Computed values

## zircon-type HfSiO4, fluorine incorporated on the oxygen sublattice neighboring lanthanum incorporated on the hafnium sublattice, charge -1, spin 1/2, about Cs symmetry, nucleus: Si with 3 O at 1.64 to 1.65 Å and 1 F at 1.85 Å, with the most spin
HSE06 results
remark: this charge is never the stable one; the isotropic part lacks core polarization
smallest-magnitude principal value of the ²⁹Si hyperfine tensor: -581 MHz
²⁹Si principal hyperfine coupling constant (intermediate in magnitude): -583 MHz
silicon-29 hyperfine interaction along the principal axis of strongest coupling: -699 MHz

## 4H-SiC (P63mc), Al on Si's site next to Be on Si's site, 4H polytype, charge 0, spin 1/2, on the hexagonal site of Si and the quasi-cubic site of Si, about Cs symmetry, nucleus: Si with 4 C at 1.87 to 1.90 Å, 1.87 Å from the atom with the most spin, mean of 2 alike, the lower in isotropic coupling's size of 2 such
HSE06 results
remark: the ground state is unsure; may be spin-contaminated; the isotropic part lacks core polarization
smallest-magnitude principal value of the ²⁹Si hyperfine tensor: 15.1 MHz
²⁹Si principal hyperfine coupling constant (intermediate in magnitude): 19.1 MHz
silicon-29 hyperfine interaction along the principal axis of strongest coupling: 20.7 MHz